## the coincidence interface of RuAl(110) with Ta-terminated WC-type TaN(0001), matched at 6:10 surface cells, rotated by 24.7°, TaN strained by 1.6% and -0.5%
GGA-PBEsol results
remark: not checked against measurements; an idealized interface
work of cleaving inside the RuAl, leaving its interfacial layer attached: 4.36 J/m^2